With hybrid DFT (HSE06), we obtain for a vacancy–Mg defect pair (VB–MgB) in BN (space group F4̄3m) (remark: Mg_B–v_B(0) can rearrange into a lower defect; Mg_B–v_B can rearrange into a lower defect) a (0/-) thermodynamic transition level above the valence band edge of 1.79 eV and a (0/-) thermodynamic transition level below the conduction band edge of 4.00 eV.